According to r²SCAN, substitutional Si on the P site at the Ga-core 30° Shockley partial in GaP in F-43m, cubic (Burgers vector 1/6⟨112⟩, line along ⟨110⟩, glide plane (111), core structure: glide set, with its core atoms paired along the line, one defect per 15.4 Å of line) (remark: not checked against measurements) has a charge transition level ε(0/-1) in the bulk, relative to the VBM of 0.08 eV. At the r²SCAN level, Ta_Si at the extrinsic Frank partial in Si in Fd-3m, cubic (Burgers vector 1/3⟨111⟩, line along ⟨110⟩, fault plane (111), core structure: 5/7 ring, with every atom fourfold, one defect per 15.4 Å of line) (remark: not checked against measurements) shows a charge transition level ε(+1/0) in the bulk, relative to the VBM of 0.15 eV and a charge transition level ε(0/-1) in the bulk, relative to the VBM of 0.51 eV.